Simulation summary

a-SiO2 slab with 4.1 surface OH per nm², reaction Ru(tmm)(CO)3 → Ru(tmm)(CO)2* + CO (Ru(tmm)(CO)3 = tricarbonyl(trimethylenemethane)ruthenium) at a full inhibitor layer of pivalic acid (bound by tBuCOOH + OH* → C5H9O2* + H2O; 2.8 per nm²), less one molecule per cell,, lateral cell area 1.45 nm², under 10 Pa of gas | transition-state theory on rev-vdW-DF2//r2SCAN+rVV10 (remark: not checked against measurements; one patch of a glass that a learned potential made; the slab has a lower form; with estimated vibrations) | log10[k(250 °C)/s⁻¹] for the adsorbed precursor state reacting -6.3